Simulation summary

BaSrSc4S4Se4 [No. 21]
functional: DFT-r2SCAN
remark: doubtful: the cell and its end members may not have kept one structure
energy of mixing ΔE_mix (reference states: BaSc2S2Se2 and SrSc2S2Se2, both in space group Cccm): 1.724 meV/atom